Computed values

r2SCAN+rVV10 run on Sn6Te3Se2S (C2/m) finished: 5s-projected local density of states at the Fermi level per eV per tin atom = 0.001, 5p-projected local density of states at the Fermi level per eV per tin atom = 0.005, 5s-projected local density of states at the Fermi level per eV per tellurium atom = 0.001, 5p-projected local density of states at the Fermi level per eV per tellurium atom = 0.002, 4p-projected local density of states at the Fermi level per eV per selenium atom = 0.002, 3p-projected local density of states at the Fermi level per eV per sulfur atom = 0.001
r2SCAN meta-GGA run on VNi4Pt (F-43m) finished: distance between nearest nickel atoms = 2.31 Å, first-neighbor distance r(Ni–Pt) = 2.71 Å, first-neighbor distance r(V–Ni) = 2.71 Å
r2SCAN meta-GGA run on Ga₄Ta₂Sc (I4/mmm) finished: elastic stiffness constant C11 = 216 GPa, elastic stiffness constant C12 = 117 GPa, elastic stiffness constant C13 = 75.5 GPa, elastic stiffness constant C33 = 277 GPa, elastic stiffness constant C44 = 70.9 GPa, elastic stiffness constant C66 = 135 GPa
r2SCAN meta-GGA run on CuMgP (P-62m) finished: ε_2^inter(0.5 eV) = 0.04, ε_2^inter(0.75 eV) = 0.07, ε_2^inter(1 eV) = 0.30, ε_2^inter(1.25 eV) = 0.56, ε_2^inter(1.5 eV) = 1.0, ε_2^inter(2 eV) = 3.3
r2SCAN+U run on CrSO₄F (C2/c) finished: B/G = 1.40, longitudinal wave velocity = 6.45 km/s, sound velocity v_T (shear mode) = 3.90 km/s, v_m = 4.31 km/s, Θ_D = 570 K, minimum lattice thermal conductivity = 1.6 W/m-K
r2SCAN+U run on PdMnAgO₄ (Imma) finished: average Ag Bader charge = 0.76 e, average Mn Bader charge = 1.80 e, average Pd Bader charge = 1.43 e, average O Bader charge = -1.00 e
r2SCAN+rVV10 run on Ca₄Sb₂O (P2₁/m) finished: principal EFG component V_zz at the O site = -0.83 ×10²¹ V/m², oxygen electric field gradient (EFG) asymmetry parameter = 0.38, magnitude of e²qQ/h at the O site = 0.516 MHz, highest zero-field quadrupole resonance frequency of the O nuclei = 0.151 MHz
r2SCAN meta-GGA run on Pt₂Zr₂Ge (P4/mbm) finished: CIELAB lightness = 81, a* (CIELAB colour) = 0.00, CIELAB b* = 3, C* = 3
r2SCAN meta-GGA run on Ta₃PdS₆ (P6₃/mcm) finished: principal EFG component V_zz at the S site = 4.87 ×10²¹ V/m², sulfur electric field gradient (EFG) asymmetry parameter = 0.48, magnitude of e²qQ/h at the S site = 8.18 MHz, highest zero-field quadrupole resonance frequency of the S nuclei = 4.24 MHz
r2SCAN meta-GGA run on NiCoLaGe₂ (I-4m2) finished: first-neighbor distance r(Co–Ge) = 2.38 Å, first-neighbor distance r(Ni–Ge) = 2.38 Å, first-neighbor distance r(La–Ge) = 3.24 Å
r2SCAN meta-GGA run on ordered In₀.₅Al₀.₅N (Pna2₁) finished: B/G = 1.94, longitudinal wave velocity = 7.28 km/s, sound velocity v_T (shear mode) = 4.02 km/s, v_m = 4.48 km/s, Θ_D = 572 K, minimum lattice thermal conductivity = 1.6 W/m-K
r2SCAN+rVV10 run on C10H8FNO4 (P-1) finished: number of 2p electrons per nitrogen atom in filled states = 1.9, centroid of the occupied N 2p PDOS (E_VBM = 0) = -8.25 eV, number of 2p electrons per fluorine atom in filled states = 5.1, centroid of the occupied F 2p PDOS (E_VBM = 0) = -6.69 eV
r2SCAN meta-GGA run on PtLi₂H₂ (Immm) finished: elastic stiffness constant C11 = 94.5 GPa, elastic stiffness constant C12 = 53.5 GPa, elastic stiffness constant C13 = 14.5 GPa, elastic stiffness constant C22 = 71.7 GPa, elastic stiffness constant C23 = 20.6 GPa, elastic stiffness constant C33 = 112 GPa
r2SCAN+U+rVV10 run on MnSrCsCl₆ (C2) finished: energy above the hull (EAH) = 105 meV per atom, D_calc = 2.66 g/cc
r2SCAN meta-GGA run on Al₈Mn₄Sm (I4/mmm) finished: shear elastic modulus = 80.2 GPa, Young's modulus (Y) = 187 GPa, Poisson's ratio = 0.17, D_calc = 4.77 g/cc, B = 94.1 GPa, A_U = 0.12
r2SCAN meta-GGA run on PtScCa (Pnma) finished: 3d-projected local density of states at the Fermi level per eV per calcium atom = 0.42, 3d-projected local density of states at the Fermi level per eV per scandium atom = 1.35, 5d-projected local density of states at the Fermi level per eV per platinum atom = 0.12
r2SCAN meta-GGA run on Ga₃Ru₂Y₃ (Cmcm) finished: worst-axis resistivity scaling figure of merit ρ_0 × λ = 31.8 ×10⁻¹⁶ Ω m²
r2SCAN meta-GGA run on Sr3In4Pb (Cmcm) finished: distance between nearest indium atoms = 2.97 Å, first-neighbor distance r(In–Pb) = 3.03 Å, first-neighbor distance r(Sr–Pb) = 3.48 Å, first-neighbor distance r(Sr–In) = 3.50 Å
r2SCAN meta-GGA run on TaO₂ (Pbca) finished: plasma frequency = 0.45 eV, v_F,rms = 1.61 ×10⁵ m/s, ρλ = 473 ×10⁻¹⁶ Ω m², ω_p,min = 0.33 eV, max. plasma freq. = 0.57 eV, product of resistivity and electron mean free path along the most favourable axis = 299 ×10⁻¹⁶ Ω m²
r2SCAN+U run on Ti₃Zn₂MgO₈ (C2/m) finished: m_e*[010] = 0.96 m_0, effective electron mass at 4° to the c direction = 1.7 m_0, effective electron mass at 4° to the a* axis = 5.5 m_0
r2SCAN+rVV10 run on ZrW2O8 (P-3m1) finished: number of 4d electrons per zirconium atom in filled states = 1.6, centroid of the occupied Zr 4d PDOS (E_VBM = 0) = -3.25 eV, number of 5d electrons per tungsten atom in filled states = 3.1, centroid of the occupied W 5d PDOS (E_VBM = 0) = -3.47 eV, number of 2p electrons per oxygen atom in filled states = 4.8, centroid of the occupied O 2p PDOS (E_VBM = 0) = -1.94 eV
r2SCAN meta-GGA run on Be₁₂V (I4/mmm) finished: ΔE_f = -0.11 eV per atom
r2SCAN meta-GGA run on Mo₃TaTi₂ (Cmmm) finished: bare Drude plasma energy = 7.08 eV, lowest bare plasma energy over all polarisations = 6.63 eV, lowest plasmon frequency = 10.90 eV, localised surface plasmon Q factor (−ε_1/ε_2) for 633 nm light = 0.12, fraction of incident sunlight absorbed by an opaque specimen = 32 %, light transmittance τ_v of a 10 nm layer = 25 %
r2SCAN meta-GGA run on Ni₉Ti₂As (P4/mmm) finished: distance between nearest nickel atoms = 2.51 Å, first-neighbor distance r(Ni–As) = 2.52 Å, first-neighbor distance r(Ti–Ni) = 2.52 Å
r2SCAN shifted to the HSE06 gap+SOC run on NaCaBiO3 (C2/c) finished: calculated absorption onset energy minus bandgap = 0.01 eV, optical absorption edge at 10 μm⁻¹ (direct transitions only) = 2.66 eV, α at 589 nm (direct transitions only) = 0.00 per μm, limiting efficiency of a 0.5-micrometre-thick solar cell based on the direct absorption spectrum = 14.5 %
r2SCAN+rVV10 run on HfPSe (P4/nmm) finished: σ_abs/V for a small spherical nanoparticle in water at λ = 400–700 nm = 11 μm²/μm³, σ_abs/V for a small spherical nanoparticle in water at λ = 700–1350 nm = 8.6 μm²/μm³
r2SCAN+rVV10 run on YbTe (Fm-3m) finished: centre of gravity of the occupied Te 5p states with respect to the Fermi energy = -3.74 eV
r2SCAN meta-GGA run on ZnCu₂Ni₅ (I4/mmm) finished: ΔE_f = -0.03 eV per atom
r2SCAN meta-GGA run on PuRbO₃Cl (P2₁/m) finished: mean atomic volume = 20.9 Å^3/atom
r2SCAN meta-GGA run on Ga₄Au₂Y (Pnma) finished: electronic density of states N(E_F) with SO coupling = 0.25 per eV per atom
r2SCAN meta-GGA run on Sr5MnN5 (C2/m) finished: elastic stiffness constant C11 = 99.3 GPa, elastic stiffness constant C12 = 31.4 GPa, elastic stiffness constant C13 = 20.9 GPa, elastic stiffness constant C22 = 104 GPa, elastic stiffness constant C23 = 30.5 GPa, elastic stiffness constant C33 = 71.7 GPa
r2SCAN meta-GGA run on PaCs₅F₉ (Cmc2₁) finished: average Bader volume per Cs atom = 34.6 Å³, average Bader volume per Pa atom = 16.2 Å³, average Bader volume per F atom = 16.3 Å³